First-principles data

DFT (PBEsol) gives the (110) face of tetragonal Pd3CuGa2 in P4/mmm (4.4 Å thick film) (remark: doubtful) a work function of 4.8 eV.
DFT-LDA predicts that neutral antisite As on the Se sublattice in monoclinic AsSeCl in C2/m (supercell size: 36 atoms) has a calculated largest eigenvalue gap in the neighborhood of the Fermi level of 0.713 eV and a calculated occupied-unoccupied gap of 0.000 eV.